Computed values

* amorphous oxide of In and Zn in the atomic ratio 2:1, O atom (bonded to 3 In and 1 Zn; 3.14 Å from the defect) at interstitial H (charge -1; as a hydroxyl; nearest metals In at 2.6 Å, Zn at 2.7 Å, In at 2.7 Å, In at 2.7 Å and Zn at 2.8 Å): HSE06 on r2SCAN geometries (remark: such values missed their lab check; a learned potential made the glass; it may ionize in a larger cell; metals trap two of the electrons, and in HSE06 such forms are almost never as stable as charge +1) C_Q (e²qQ/h) of ¹⁷O -1.81 MHz
* amorphous In-Ga-Zn-O (In:Ga:Zn = 3:1:1), O atom (bonded to 3 In at 2.10 to 2.14 Å) (the higher in coupling of 2 such), defect-free, quenched sample 3: r2SCAN with semicore states (remark: such values missed their lab check; a learned potential made the glass) C_Q (e²qQ/h) of ¹⁷O 5.08 MHz
* amorphous oxide of Ga and Zn in the atomic ratio 1:2, O atom (bonded to 2 Ga and 1 Zn; 1.95 Å from the defect) at interstitial H (charge -1; as a hydroxyl; nearest metals Zn at 2.5 Å, Zn at 2.7 Å, Zn at 2.8 Å, Ga at 2.9 Å and Ga at 3.0 Å): HSE06 on r2SCAN geometries (remark: such values missed their lab check; a learned potential made the glass; it may ionize in a larger cell; metals trap two of the electrons, and in HSE06 such forms are almost never as stable as charge +1) C_Q (e²qQ/h) of ¹⁷O 3.74 MHz
* amorphous In-Ga-Zn-O (In:Ga:Zn = 5:1:6), O atom (bonded to 4 In at 2.13 to 2.35 Å), defect-free, quenched sample 2: LAK on r2SCAN geometries (remark: such values missed their lab check; a learned potential made the glass) C_Q (e²qQ/h) of ¹⁷O -0.91 MHz
* amorphous oxide of In and Ga in the atomic ratio 1:1, O atom (bonded to 4 In at 2.09 to 2.27 Å), defect-free, quenched sample 4: LAK on r2SCAN geometries (remark: such values missed their lab check; a learned potential made the glass) C_Q (e²qQ/h) of ¹⁷O -2.06 MHz
* amorphous oxide of In and Zn in the atomic ratio 1:1, O atom (bonded to 2 In and 2 Zn; 2.99 Å from the defect) at interstitial H (charge -1; as H on metal; nearest metals Zn at 1.7 Å, Zn at 1.8 Å, In at 2.2 Å, Zn at 3.3 Å and Zn at 3.3 Å): LAK on r2SCAN geometries (remark: such values missed their lab check; a learned potential made the glass; usually not the lowest form at this charge; includes a lasting rearrangement of the glass) C_Q (e²qQ/h) of ¹⁷O 2.61 MHz
* amorphous InGaZnO4 of low density (5.53 g/cm³), O atom (bonded to 1 Ga and 2 Zn; 3.51 Å from the defect) at an O vacancy holding one H (charge -1; as H on metal; the missing O was bonded to 1 In and 2 Zn; nearest metals Zn at 1.2 Å, In at 1.9 Å, Zn at 2.1 Å, Ga at 3.1 Å and Zn at 3.7 Å): HSE06 on r2SCAN geometries (remark: such values missed their lab check; a learned potential made the glass; metals trap two of the electrons, and in HSE06 such forms are almost never as stable as charge +1; includes a lasting rearrangement of the glass) C_Q (e²qQ/h) of ¹⁷O 5.55 MHz
* amorphous oxide of Ga and Zn in the atomic ratio 1:1, O atom (bonded to 3 Ga; 2.93 Å from the defect) at an O vacancy (charge +2; the missing O was bonded to 1 Ga and 3 Zn; nearest metals Ga at 2.1 Å, Zn at 2.2 Å, Zn at 2.2 Å, Zn at 2.2 Å and Ga at 3.0 Å): HSE06 on r2SCAN geometries (remark: such values missed their lab check; a learned potential made the glass; includes a lasting rearrangement of the glass) C_Q (e²qQ/h) of ¹⁷O 5.32 MHz
* amorphous In-Ga-Zn-O (In:Ga:Zn = 5:1:3), O atom (bonded to 1 Ga and 2 Zn; 2.45 Å from the defect) at interstitial H (charge +1; as a hydroxyl; nearest metals Zn at 2.6 Å, In at 2.8 Å, Zn at 2.8 Å, In at 2.9 Å and Ga at 3.0 Å): LAK on r2SCAN geometries (remark: such values missed their lab check; a learned potential made the glass; includes a lasting rearrangement of the glass) C_Q (e²qQ/h) of ¹⁷O 4.40 MHz
* amorphous In-Ga-Zn-O (In:Ga:Zn = 1:3:2), O atom (bonded to 1 In, 1 Ga and 1 Zn; 3.36 Å from the defect) at interstitial H (charge -1; as H on metal; nearest metals Ga at 1.6 Å, Zn at 2.0 Å, Ga at 2.6 Å, Ga at 2.9 Å and Ga at 3.0 Å): DFT-r2SCAN (remark: such values missed their lab check; a learned potential made the glass; usually not the lowest form at this charge) C_Q (e²qQ/h) of ¹⁷O 4.76 MHz, asymmetry parameter of the nuclear quadrupole interaction 0.88
* amorphous In-Ga-Zn-O (In:Ga:Zn = 2:1:1), O atom (bonded to 2 In and 1 Ga; 2.83 Å from the defect) at an O vacancy holding one H (charge +1; as H on metal; the missing O was bonded to 3 In and 1 Zn; nearest metals In at 1.9 Å, In at 2.5 Å, Zn at 2.6 Å, In at 2.7 Å and In at 3.3 Å): HSE06 on r2SCAN geometries (remark: such values missed their lab check; a learned potential made the glass; includes a lasting rearrangement of the glass) C_Q (e²qQ/h) of ¹⁷O 3.98 MHz
* amorphous oxide of In and Zn in the atomic ratio 1:3, O atom (bonded to 1 In and 3 Zn; 3.90 Å from the defect) at interstitial H (charge -1; as H on metal; nearest metals Zn at 1.7 Å, In at 1.9 Å, Zn at 2.6 Å, Zn at 2.8 Å and Zn at 3.2 Å): DFT-r2SCAN (remark: such values missed their lab check; a learned potential made the glass; usually not the lowest form at this charge) C_Q (e²qQ/h) of ¹⁷O 1.58 MHz, asymmetry parameter of the nuclear quadrupole interaction 0.53